Calculated properties

Task: estimate the HSE06 result for a C substitutional on B adjacent to a C substitutional on B in BN (space group F-43m, No. 216) (charge -1, spin 1/2, about C1 symmetry, nucleus: B with 4 N at 1.53 to 1.56 Å, 2.5 Å from the atom with the most spin) (remark: this charge is never the stable one).
Answer: net unpaired spin inside the atomic Voronoi polyhedron 0.013 electrons, PAW-sphere s spin population of the atom 0.003 electrons and site-projected net spin of p character (PAW sphere) 0.008 electrons

Task: estimate the r²SCAN result for an O atom (bonded to 1 In and 2 Ga; 3.97 Å from the defect) at interstitial H (charge +1; as a hydroxyl; nearest metals Ga at 2.4 Å, Ga at 2.5 Å, In at 2.5 Å, Ga at 2.7 Å and Ga at 3.3 Å) in a-InGaO (In:Ga = 1:5) (remark: not checked against measurements; a learned potential made the glass; without the cell's charged background, about 0.2 eV higher per unit of positive charge; with the core hole its sign may differ).
Answer: O 1s binding energy shift in the initial-state approximation, relative to the O mean in the pristine film 0.41 eV and initial-state O 1s core-level binding energy shift relative to the same atom in the defect-free structure 0.12 eV

Task: estimate the HISS result for Ge on Ga's site next to interstitial N in wurtzite GaN (space group P63mc) (net spin 1 μB at charge +1 and 0 μB at charge 0) (remark: such barriers missed their lab check, and real ones can be far lower).
Answer: classical activation energy for electron capture at charge +1, from the CC diagram 0.58 eV, Marcus barrier for conduction-band electron capture by the +1 charge state 0.35 eV and Marcus-theory energy barrier to hole capture, initial charge 0 0.63 eV

Q: What does ωB97M-V/SMD//B3LYP-D4 give for the fourth transition state in the aqueous cleavage of the Si-N bond of Si(NH2)2(OH)-NH2 (a cluster model of silicon nitride) by F⁻ (3 further explicit waters, etchant at 1 mol/L, associative path; at this point: Si-N breaks)?
A: The bond order (Wiberg) of the Si–N linkage to the departing fragment is 0.20, the IAO net charge q(Si) of the central atom is 1.80 e and the IAO-derived partial atomic charge on the N being displaced is -0.81 e.

Task: estimate the r²SCAN result for cleavage fracture along a (111) sheet of B_i defects in CoSi2 (space group Fm-3m, No. 225) (fluorite structure, B sheet at 2.05 nm⁻², i.e. 1/4 per planar primitive cell, no net charge, cut through the 1.53 Å interlayer gap, Si outermost on both fracture faces, B present before cleaving).
Answer: B Bader charge -1.03 e, shortest boron-silicon distance 1.859 angstrom and elongation along the sheet normal 0.20 angstrom

Task: estimate the r2SCAN ΔSCF on r2SCAN+rVV10 geometries result for a Hf atom (in C8H19HfN2O2; bonded to 2 N and 2 O, and to 2 O of the surface) of the adsorbed product of the step O-Hf(NEtMe)3* + AcOH → O-Hf(NEtMe)2(OAc)* + HNEtMe (earlier: Hf(NEtMe)4 binds at O-H and loses NEtMe as HNEtMe) on low-cristobalite SiO2 (101) facet terminated by single silanols at 4.9/nm² (θ = 0.61 nm⁻²) (remark: not checked against measurements; the product may have lower forms; less sure for a transition metal in a compound).
Answer: Hf 4f7/2 binding energy shift relative to Hf bonded to 4 N in gas-phase Hf(NEtMe)4 0.99 eV, initial-state component of the Hf 4f7/2 CLS relative to Hf bonded to 4 N in gaseous TEMAH 1.30 eV and screening contribution to the Hf 4f7/2 binding-energy shift relative to gas-phase tetrakis(ethylmethylamido)hafnium (Hf bonded to 4 N) -0.31 eV

Q: What does PBEsol give for Ru_5 on hydroxylated monoclinic HfO2(-111), terminal OH density 2.3 nm⁻², bridging OH density 2.3 nm⁻² (lowest-energy geometry found, no chemical reaction with the support) (remark: the same calculation in r2SCAN+rVV10 missed its lab check; rests on an intact structure that is metastable against reacting with the surface)?
A: The formation energy per atom with respect to bulk metal is 2.82 eV, the per-atom atomisation energy of the adsorbed cluster into gas-phase atoms, leaving the clean slab is 4.95 eV and the E_frag (3 + 2 atoms, fragments adsorbed) is 4.48 eV.

Task: estimate the HSE06 on r2SCAN geometries result for a Ga atom (bonded to 4 O; 3.48 Å from the defect) at interstitial H (charge +1; as a hydroxyl; nearest metals Ga at 2.3 Å, Ga at 2.5 Å, Ga at 2.5 Å, Ga at 2.7 Å and Zn at 2.8 Å) in a-GaZnO (Ga:Zn = 2:1) (remark: such values missed their lab check; a learned potential made the glass; includes a lasting rearrangement of the glass).
Answer: ⁷¹Ga quadrupole coupling constant (C_Q) -11.5 MHz

Q: What does r2SCAN with half a core hole give for an O atom (of a hydroxyl; neighbours Ga at 1.87 Å (which has 4 O), Ga at 1.89 Å (5 O); H at 1.016 Å; 1.02 Å from the defect) at interstitial H (charge +1; as a hydroxyl; nearest metals Ga at 2.3 Å, Ga at 2.6 Å, In at 2.7 Å, Ga at 2.8 Å and In at 3.0 Å) in amorphous InGaZnO_x (In/Ga/Zn molar ratio 1/2/1) (broadened by 1 eV, energy scale aligned to the experimental peak of ZnO) (remark: such values missed their lab check; a learned potential made the glass)?
A: The rising-edge energy at 0.25 Mb in the O K-edge absorption spectrum is 534.63 eV, the intensity-weighted mean energy of the O K-edge absorption (528–548 eV) is 540.83 eV, the X-ray absorption peak energy E_p (O K edge, 1st of 3 peaks) is 539.5 eV, the O K-edge absorption peak energy (2nd of 3 peaks) is 541.7 eV and the energy of the 3rd of 3 absorption maxima at the oxygen K edge is 546.8 eV.

Q: What does r²SCAN give for Zr on Al's site next to Zr on Al's site in wurtzite AlN (space group P63mc) (in its lowest form at each charge) (remark: the spin is unsure; not checked against measurements)?
A: The lowest principal value of the force dipole tensor at defect charge q = 0 (positive when it dilates the crystal) is 11.9 eV, the second-largest principal component of the elastic dipole tensor for charge state 0 (positive if the defect expands the lattice) is 31.2 eV and the maximum eigenvalue of the elastic dipole tensor P_ij for q = 0 (positive = expansive) is 31.6 eV.

Q: What does r²SCAN give for an O atom (bonded to 1 Ga and 2 Zn; 2.91 Å from the defect) at an O vacancy holding one H (charge +1; as H on metal; the missing O was bonded to 1 Ga and 3 Zn; nearest metals Ga at 1.8 Å, Zn at 2.0 Å, Zn at 2.5 Å, Zn at 2.7 Å and Ga at 3.2 Å) in a-GaZnO (Ga:Zn = 1:5) (remark: not checked against measurements; a learned potential made the glass; without the cell's charged background, about 0.2 eV higher per unit of positive charge; with the core hole its sign may differ)?
A: The O 1s binding energy shift in the initial-state approximation, relative to the O mean in the pristine film is 0.22 eV and the initial-state O 1s core-level binding energy shift relative to the same atom in the defect-free structure is 0.15 eV.

Q: What does rev-vdW-DF2//r2SCAN+rVV10 give for the reaction N2H4 → NH2* + NH2* (dissociative adsorption) on Re(0001) surface, no adsorbates or surface termination groups (1.05 nm² supercell) (remark: r2SCAN+rVV10 missed its lab check on barriers)?
A: The E_a from the adsorbed state is 0.30 eV, the E_TS relative to separated reactants is -1.24 eV and the reverse activation energy is 2.20 eV.

Q: What does rev-vdW-DF2 with HSE06 band edges give for a Pb substitutional on In in InAl3As4 (space group P-43m, No. 215) (chemically ordered alloy, elemental reservoirs (Δμ_i = 0 for all species)) (remark: not checked against measurements)?
A: The energy of defect formation with the Fermi level at the gap centre is 1.29 eV and the defect charge state q (E_F at midgap) is 1 e.

Q: What does ωB97X-D3(BJ) give for the reactant complex of the gas-phase reaction Hf(CH3O)(MeCp)2(CH3) + HOSiH2OSiH2OH → Hf(OSiH2OSiH2OH)(MeCp)2(CH3) + CH3OH (singlet; path: proton relay through the neighboring OH; second reactant: a molecular model of a pair of neighbouring silanols; surface modeled: silica)?
A: The entropy change from the isolated reactants at 298 K and 1 bar is -215.6 J/(mol K) and the q_Hirshfeld (first reactant fragment) is 0.18 e.

Task: estimate the G0W0@ωB97X-D3(BJ)//ωB97X-D3(BJ) result for gaseous InO2 (name: indium dioxide) (remark: not checked against measurements).
Answer: electron binding energy of occupied level 1, numbered downward from the highest with degenerate levels taken together 10.0 eV, electron binding energy of occupied level 2, numbered downward from the highest with degenerate levels taken together 11.6 eV, electron binding energy of occupied level 3, numbered downward from the highest with degenerate levels taken together 12.5 eV, electron binding energy of occupied level 4, numbered downward from the highest with degenerate levels taken together 13.4 eV, electron binding energy of occupied level 5, numbered downward from the highest with degenerate levels taken together 14.1 eV and electron binding energy of occupied level 6, numbered downward from the highest with degenerate levels taken together 14.7 eV

Task: estimate the DD-RSH-CAM result for interstitial Pt in zircon-type HfSiO4 (remark: a lower state may be missing; spin-orbit coupling matters here, and is left out; less sure for a partly filled d or f shell; this method missed its lab check).
Answer: (2-/4-) defect level above the top of the valence band 7.91 eV and (2-/4-) defect level below the bottom of the conduction band 0.98 eV

Task: estimate the PBEsol (partly with r2SCAN force constants) + T-matrix and Boltzmann transport result for interstitial Zn in zinc blende InAs (+2 charge state, 1 × 10²⁰ defects per cm³, excluding phonon scattering by free carriers) (remark: the same calculation in r2SCAN missed its lab check on dopants that give free carriers; the defect's scattering is probably a little low; the host's gap nearly or wholly closes in this functional).
Answer: lattice thermal conductivity (LTC) at T = 200 K 18.2 W m-1 K-1, lattice thermal conductivity (LTC) at T = 400 K 9.60 W m-1 K-1 and lattice thermal conductivity (LTC) at T = 600 K 6.38 W m-1 K-1

Q: What does r2SCAN+rVV10 give for the removal of one surface atom as SiO(g) on (010)-oriented NiSi (Pnma axes, b shortest) with 21.3 oxygen atoms per square nanometer adsorbed on its previously bare surface (1.13 nm² supercell) (remark: not checked against measurements; a rebuilt layer, which a real surface needn't reach; an upper bound; the starting surface has a lower form)?
A: The removal energy of the most easily removed site found, with surface species providing any ligands is 7.61 eV.

Q: What does r2SCAN+rVV10 give for TiO2 in the rutile structure with Pb on 1 of the Ti sites and H on 2 of the interstitial sites in 16 formula units (most stable ordering identified (P1), optimized at zero stress, undistorted rutile axes labeled so that a ≤ b) (remark: not checked against measurements; the rutile cell can't hold a distortion that may lower it)?
A: The unit-cell edge length a is 4.583 angstrom, the length of lattice vector b is 4.720 angstrom, the c lattice parameter is 3.010 angstrom, the formula unit volume V_fu is 32.55 Å^3 and the largest deviation of α, β or γ from 90° is 1.7 °.

Q: What does B3LYP-D4/C-PCM give for TS2 for Ga–O bond cleavage in GaCl2(H2O)-OGa(OH)2(H2O) (Ga2O3 cluster model) by aqueous HF2⁻ (3 further explicit waters, etchant at 1 mol/L, a path on which the metal first binds the new group; at this point: Ga-F forms and H transfer)?
A: The Ga-O bond distance (bond to the leaving group) is 1.890 angstrom, the magnitude of the imaginary frequency ν‡ is 103 cm^-1, the r(Ga–F, forming) is 2.450 angstrom and the angle between the forming bond and the leaving-group bond is 79 °.

Task: estimate the CCSD(T)//ωB97X-D3(BJ) result for the gas-phase dissociation Nb(O)HEt2 → NbHEt2 + O (remark: not checked against measurements; some of this molecule's thresholds have a large triples correction).
Answer: bond dissociation energy at 0 K 7.95 eV

Task: estimate the RPBE//r2SCAN+rVV10 result for the etch step Br2(g) → Br (on a further Ge) + Br (on the site's neighbour Ge and the site's own Ge), with the surface's Ge-Ge (the named bond) parted (the first reaction of Br2 near the Ge-Ge back bond of (*Ge)2(*GeBr)GeBr) on Br-Ge(100) surface (2×1, 1 Br on each dimer atom) (cell area 1.28 nm²) (remark: not checked against measurements).
Answer: energy of adsorption before reaction (negative = favourable) 0.12 eV and energy of reaction (infinitely separated reactants to product) 1.23 eV

Task: estimate the HSE06 result for Zn on La's site in hexagonal La2O3 (space group P-3m1) (charge 0, spin 1/2, about Cs symmetry, nucleus: O with 1 Zn at 2.01 Å and 3 La at 2.43 to 2.53 Å, 3.11 Å from the atom with the most spin, mean of 2 alike) (remark: a lower, rearranged state exists).
Answer: site-projected net spin of p character (PAW sphere) 0.025 electrons

Q: What does ωB97M-V//ωB97X-D3(BJ) give for gaseous PMe(SiMe3) (name: methyl(trimethylsilyl)phosphorus) (remark: not checked against measurements)?
A: The adiabatic ionisation energy to the rearranged cation is 6.87 eV.